First-principles data

Formula  System  Theory  Remark  Result
N on O's site with added H near the interface of amorphous SiO2 on amorphous InGaZnO4 (model 2)  1.5 Å into the amorphous InGaZnO4 from interface 1  TASK  one site in one model; shallow levels aren't counted; the passivant doesn't stay bonded at the defect; a nearby site is lower; a lower state of another sort isn't counted; includes a wider rearrangement of the stack; a more oxidized form may be more stable; its depth differs with its charge  energetically favored charge state with the Fermi level at the top of the valence band of amorphous InGaZnO4 6 e
defect complex of C_O and H near the interface of amorphous Al2O3 on amorphous InGaZnO4  d_int = 3.5 Å (in a-InGaZnO4, from interface #2)  HSE06  one site in one model; shallow levels aren't counted; the passivant doesn't stay bonded at the defect; includes a wider rearrangement of the stack  energetically favored charge state with the Fermi level at the top of the valence band of amorphous InGaZnO4 7 e; most stable charge state when E_F lies at the CBM of a-InGaZnO4 5 e